1. amorphous In-Zn-O with In:Zn = 2:1, In atom (bonded to 5 O at 2.06 to 2.30 Å), melt-quench model no. 7, without defects: DFT-r2SCAN (remark: such values missed their lab check, which had only other elements; a learned potential made the glass) ¹¹⁵In C_Q 214 MHz, quadrupole asymmetry parameter η 0.61